First-principles data

ordered GeS<sub>0.2</sub>Te<sub>0.8</sub> in R-3m, rhombohedral / DFT (LDA) (remark: doubtful: it includes the strain energy of another functional's geometry) / formation energy per atom -0.08 eV atom⁻¹
Ca2Fe3CoSi4 in C222 / DFT-r2SCAN (remark: doubtful) / formation energy per atom -0.37 eV atom⁻¹
TaW<sub>5</sub>Mo<sub>2</sub> in I4/mmm, tetragonal / DFT-PBEsol / formation energy per atom -0.05 eV atom⁻¹
Ti<sub>4</sub>WRu<sub>3</sub> in P4/mmm, tetragonal / DFT-PBEsol / formation energy per atom -0.56 eV atom⁻¹
AgCu2InS4 in I-42m / DFT-PBEsol / formation energy per atom -0.31 eV atom⁻¹
ordered ScSbS<sub>1.5</sub>Te<sub>1.5</sub> in R-3m, rhombohedral / TM (remark: doubtful: it includes the strain energy of another functional's geometry) / formation energy per atom -0.98 eV atom⁻¹
In<sub>3</sub>AlN<sub>3</sub>As in Pmm2, orthorhombic / DFT-r2SCAN / formation energy per atom -0.22 eV atom⁻¹
Ta<sub>2</sub>V<sub>4</sub>CN<sub>2</sub> in C2, monoclinic / DFT-r2SCAN / formation energy per atom -0.89 eV atom⁻¹